formula  space group  case  method  remark  result
Nb5Ba2O9  P4/mmm, no. 123  He(i) center  r²SCAN  -  Eb of one added He atom -1.41 eV; partial atomic volume of a single added He atom 3.1 Å^3; change in total magnetic moment of the cell on adding one He atom 0.00 μB
Cr2F5  C2/c  -  r2SCAN+rVV10  -  theoretical density 3.81 g/cm^3; decomposition energy (negative if stable) 38 meV atom⁻¹; energy of cohesion 4.65 eV/atom
ZnGeO3  Pnma  Zn on Ge's site  the study of a defect (r2SCAN, against HSE06's band edges)  -  defect formation energy for a midgap Fermi level, minimized over the allowed atomic chemical potentials 2.15 eV
MgSrBaTeO6  F-43m, no. 216  (111) face  band alignment (HSE06, as a correction to r2SCAN)  from the mean of two faces 0.5 eV apart; about 2.2 eV less on a face of like energy  conduction-band discontinuity ΔEC relative to cubic SiC at the HSE06 level 3.58 eV